- nickel at a coherent Σ3 (111)[1-10] twin boundary in face-centered cubic rhodium, 1.33 solute atoms/nm²: DFT (PBEsol) (remark: the same calculation in r2SCAN missed its lab check) segregation energy from its most stable site in bulk Rh (negative if bound) (most stable site) -0.03 eV